PBE0-D3(BJ)/SMD//B3LYP-D4 with no outer waters run on anation of aqueous [Pt(H₂O)₄]²⁺ by Br⁻ yielding [PtBr(H₂O)₃]⁺ + H₂O (remark: the same calculation in ωB97M-V/SMD missed its lab check; the method's mean absolute error on like measurements is 10.0 log units) finished: binding constant expressed as log10 K at 25 °C = 17.2
LAK on r²SCAN geometries run on amorphous InGaZnO₄ quenched at 3 K/ps, Ga atom (neighbours O at 1.80, 1.83 and 1.83 Å; H at 1.70 Å; nearest metal Zn at 3.16 Å; 1.7 Å from the defect) at an O vacancy holding one H (charge +1; as H on metal; the missing O was bonded to 1 In, 1 Ga and 1 Zn; nearest metals Ga at 1.9 Å, Zn at 1.9 Å, In at 2.2 Å, Ga at 3.5 Å and Ga at 3.5 Å) (remark: such values missed their lab check; a learned potential made the glass) finished: ⁷¹Ga quadrupole coupling constant (C_Q) = 12.2 MHz, asymmetry parameter of the nuclear quadrupole interaction = 0.63
binary-encounter-Bethe (BEB) theory on Hartree-Fock orbitals with an ωB97M-V threshold run on gaseous AlH2(OSiH3), name: dihydrido(siloxo)aluminium (remark: this method missed its lab check) finished: total electron ionization (EI) cross-section maximum = 8.92 Å²
RPBE run on Cu impurity at the bcc W Σ5 (210)[001] symmetric tilt GB, solute concentration per unit boundary area: 1.11 nm⁻² (remark: the same calculation in r2SCAN missed its lab check) finished: lowest segregation energy E_seg,min with respect to the most stable solute site in bulk W (negative if bound) = -1.46 eV
HSE06 on r²SCAN+rVV10 geometries run on layered hexagonal (held flat) AlN with Mg on 16.7% of the cation sites and Si on 16.7% of the cation sites, clamped to the wurtzite phase's (0001) plane at +2% biaxial strain, one quasi-random Al32Mg8Si8N48 cell (remark: not checked against measurements) finished: total energy relative to the wurtzite-structure film = 299.0 meV per formula unit
LAK on r²SCAN geometries run on amorphous In-Ga-O with In:Ga = 2:1, hydroxyl's H at interstitial H (charge -1; with two electrons trapped on metals) (remark: such values missed their lab check, which had only other elements; a learned potential made the glass; most sites may ionize in a larger cell; some sites aren't minima in HSE06; some sites include a lasting rearrangement of the glass; most sites are probably less stable than at charge +1) finished: ²H nuclear quadrupole coupling constant C_Q (mean absolute value, 33 sites) = 0.240 MHz, minimum magnitude of the ²H quadrupolar coupling constant C_Q over 33 sites = 0.151 MHz, ²H C_Q magnitude (max. of 33 sites) = 0.297 MHz, ²H NQCC (C_Q) magnitude scatter (1σ, N = 33 sites) = 0.042 MHz, average absolute quadrupolar coupling constant C_Q of H-2, 5 sites with its O bonded to 2 In = 0.271 MHz, mean abs(C_Q) for ²H over the 10 sites whose O is coordinated to 2 In + 1 Ga = 0.231 MHz
r²SCAN+rVV10//rev-vdW-DF2 run on the reaction Sc(MeCp)3* → Sc(MeCp)2* + (MeCp)* on Al/Sc-terminated Al3Sc(111) precovered with 2.5 CH3CH(CH2)CH3 per nm², 2.03 nm² cell (remark: the same calculation in rev-vdW-DF2 missed its lab check on clean surfaces' barriers; the barrier may be too high, as the path starts above the reactants' lowest state; any barrier to entering the layer is left out; only an estimate, as no saddle converged) finished: TS energy vs. gas-phase reactant = -0.20 eV
PBEsol on HSE06 geometries run on polar orthorhombic hafnium dioxide (space group No. 29), In(Hf), charge -2, spin 1/2, about C1 symmetry, nucleus: O with 2 Hf at 1.97 to 2.06 Å and 1 In at 2.29 Å, 2.29 Å from the atom with the most spin (remark: this charge is never the stable one; the electron may be partly the host's own) finished: isotropic hyperfine parameter a for ¹⁷O = -46.6 MHz, ¹⁷O anisotropic HFCC A_aniso (A∥ = A_iso + 2A_aniso) = -5.14 MHz, oxygen-17 quadrupole coupling constant (QCC) = 1.61 MHz, spin density integrated over the atom's Voronoi cell = 0.047 electrons
PBEsol ΔSCF on r²SCAN geometries run on alpha-quartz GeO2 (space group P3121), Al on Ge's site next to P on Ge's site, charge 0, atom: P with 4 O at 1.50 to 1.56 Å, part of the defect (remark: such values missed their lab check, which had only other elements) finished: P 2p core-level binding energy shift relative to substitutional P on the Ge site in charge state +1 = -0.85 eV
B3LYP-D4/C-PCM run on H₃PO₄-mediated Ge–O cleavage of Ge(OH)F₂-OSiH₃ in water (cluster model for the oxide of SiGe), 3 additional explicit H₂O, etchant at 1 mol L⁻¹, associative reaction path (remark: this method missed its lab check) finished: Gibbs free energy at 25 °C of the upper point relative to the lower point (points taken from the ωB97M-V barrier) = 40.3 kJ mol⁻¹
B3LYP-D4/C-PCM run on cleavage of the Si–Si bond in the Si cluster model Si(SiH₃)(OH)₂-SiH₃ by aqueous OH⁻, 4 additional explicit H₂O, etchant at 1 mol L⁻¹, associative reaction path (remark: this method missed its lab check) finished: Gibbs free energy at 25 °C of the upper point relative to the lower point (points taken from the ωB97M-V barrier) = 68.4 kJ mol⁻¹
ωB97X-D3(BJ) run on pre-reaction complex of the gas-phase protolysis ScCl₃ + PH₃ → Sc(PH₂)Cl₂ + HCl, spin multiplicity 1 finished: Sc–Cl separation for the bond that undergoes scission in the reaction = 2.29 angstrom, MBO(Sc–Cl) for the bond broken during the reaction = 1.03, H–P separation for the bond that undergoes scission in the reaction = 1.41 angstrom, MBO(H–P) for the bond broken during the reaction = 0.96, scandium–phosphorus distance for the bond that the reaction forms = 2.68 angstrom, MBO of the Sc–P bond that forms in the reaction = 0.49
r²SCAN run on dinickel silicide (Ni₂Si) (space group No. 62), Al(Si) finished: partial charge on aluminum from Bader analysis = 2.05 e, Al site moment, m(Al) = 0 μB, Ω_rel = 1.6 Å³, d_min(Al-Ni) = 2.35 angstrom, d_min(Al-Si) = 3.03 angstrom
a mean-field microkinetic model on rev-vdW-DF2 (worse than guessing on published processes) run on thermal atomic layer deposition of Rh on Rh(211) using [RhCl(CO)₂]2, O₃ and H₂, pulsed in that order, doses: 10 Pa for 2 s then 100 Pa for 10 s then 100 Pa for 10 s, with 5 s purges (remark: this model missed its lab check; every site acts as a step edge in the model; the model has no sink for the precursor's carbon, so any that stays limits growth; by-products leave only because the model's crowding weakens their binding; unlimited, CVD-like growth from an endless supply of gas) finished: net Rh GPC at 300 °C = 110 atoms/nm², net Rh GPC at 400 °C = 3200 atoms/nm²
DD-r²SCAN run on hexagonal La2O3 (space group P-3m1), vanadium (V, which isn't a vacancy) on La's site, net spin 2 μB at charge 0 and 3 μB at charge -1 (remark: one vibration describes it poorly; from an extrapolated curve; such values missed their lab check) finished: Huang–Rhys factor in charge state -1, starting from the geometry of charge state 0 = 84
rev-vdW-DF2 run on BOC(CH3)(CHC(CH3)(O)) adsorbed on Pt(111) (remark: this method missed its lab check) finished: formation energy ΔE_f with respect to gaseous BH₃, H₂O, CH₄ and H₂ = 1.82 eV